Cu on Hf's site in 1T-HfS2 in P-3m1 was studied in r²SCAN+rVV10 (remark: the spin is unsure), where its number of unpaired electrons in the +1 charge state equals 0.0, its number of unpaired electrons in the 0 charge state equals 1 and its local magnetic moment on the Cu atom in charge state 0, within its PAW sphere equals 0.23 μ_B.

A F dopant on a Sb site in ordered Ga0.5Al0.5Sb in P-4m2 (atomically ordered alloy) was studied in r²SCAN+rVV10, where its number of unpaired electrons in the +2 charge state equals 0.0, its number of unpaired electrons in the 0 charge state equals 0.0, its number of unpaired electrons in the -1 charge state equals 1 and its number of unpaired electrons in the -2 charge state equals 0.0.

A Fe interstitial in wurtzite cadmium selenide was studied in r²SCAN+rVV10 (remark: a lower state may be missing), where its number of unpaired electrons in the +2 charge state equals 4, its number of unpaired electrons in the +1 charge state equals 3, its local magnetic moment on the Fe atom in charge state +2, within its PAW sphere equals 3.36 μ_B and its local magnetic moment on the Fe atom in charge state +1, within its PAW sphere equals 2.88 μ_B.

A Zr dopant on a Mg site in ordered Mg0.25Zn0.75Se in P-43m (atomically ordered alloy) was studied in r2SCAN (remark: the spin is unsure), where its number of unpaired electrons in the +2 charge state equals 0.0, its number of unpaired electrons in the +1 charge state equals 1, its number of unpaired electrons in the 0 charge state equals 2, its local magnetic moment on the Zr atom in charge state +1, within its PAW sphere equals 0.66 μ_B and its local magnetic moment on the Zr atom in charge state 0, within its PAW sphere equals 1.18 μ_B.